Calculated properties

a free-standing (001) film of 6 cation layers cut from tetragonal (P42/nmc) HfO2, indexed on a 3.6 × 3.6 × 5.2 Å cell, with 1 HF taken up on each face per 25 Å² cell
functional: r²SCAN+rVV10
remark: not checked against measurements; the film left that phase as it relaxed, and what it became depends on the search
excess stress per surface in the direction of the 5.04 Å cell edge (positive values tensile): -4.15 N/m
excess in-plane normal force per unit width per face perpendicular to the 5.04 Å cell edge (positive in tension): -5.73 N/m
excess shear stress per face along the 5.04 Å cell edge (absolute value): 1.79 N/m